Simulation summary

Q: What does PET-OMat-S (machine-learned potential) give for Cr3Hf2ZrN6 (space group Amm2, #38)?
A: The E_f is -1.12 eV atom⁻¹.

Q: What does r2SCAN give for MgCdZn2S4 (space group P3m1, #156) ((0001) plane strained biaxially by -0.75%)?
A: The calculated band gap is 2.19 eV.

Task: estimate the PBEsol result for HgAsSe2 (space group R-3m, #166).
Answer: minimum optical phonon frequency ω_min at the Γ point (imaginary modes negative) 72.45 cm^-1

Task: estimate the PBEsol result for Ga4PAs3 (space group Amm2).
Answer: directional harmonic mean hole mass ⟨1/m_h*⟩⁻¹ 0.105 m_0

Task: estimate the PBEsol result for KLaSn2O6 (space group P4/mmm).
Answer: atomic volume 13.4 Å^3/atom

Task: estimate the HSE06 result for ordered Hf0.5Ti0.5I4 (space group P2, #3).
Answer: calculated band gap 1.87 eV

Task: estimate the r2SCAN result for ordered Ge0.125Si0.875 (space group Cm, #8).
Answer: minimum optical phonon frequency ω_min at the Γ point (imaginary modes negative) 102.1 cm^-1

Task: estimate the r2SCAN result for MnPbCl6 (space group R3, #146) (remark: doubtful: it includes the strain energy of another functional's geometry).
Answer: E_f -1.20 eV atom⁻¹

Q: What does PET-MAD-S 1.6 (machine-learned potential) give for Ga3AlPBi3 (space group Cm, #8) (remark: without LO-TO splitting)?
A: The highest phonon wavenumber at q = 0 (without LO–TO splitting) is 391 cm^-1.

Q: What does SevenNet-0 (machine-learned potential) give for Pb3CdS4 (space group Pmmm, #47)?
A: The bulk modulus B_0 is 54 GPa.

Q: What does PBE+D3(BJ) give for ordered Ga0.25Al0.75N (space group Pm, #6) (ε_[100] = -2%, uniaxial)?
A: The directional harmonic mean hole mass ⟨1/m_h*⟩⁻¹ is 0.644 m_0.

Q: What does WC give for ordered Sr0.5Ca0.5Te (space group P4/mmm, #123)?
A: The calculated band gap is 1.58 eV.

Task: estimate the PBEsol result for Sc3InAl2N6 (space group Cm, #8) ((001) plane strained biaxially by +1.5%).
Answer: minimum optical phonon frequency ω_min at the Γ point (imaginary modes negative) 129.1 cm^-1

Task: estimate the r2SCAN result for Rb2LiNi3F12 (space group C2/m, #12).
Answer: magnetic moment 0.06 μ_B/atom

Q: What does MACE-MPA-0+D3(BJ) (machine-learned potential) give for CdZn2S2Se (space group P3m1, #156) ((0001) plane strained biaxially by +2.4%)?
A: The atomic volume is 22.9 Å^3/atom.

Task: estimate the MACE-MPA-0 (machine-learned potential) result for Fe2RhPd3Ni2 (space group Pmmm).
Answer: atomic volume 13.6 Å^3/atom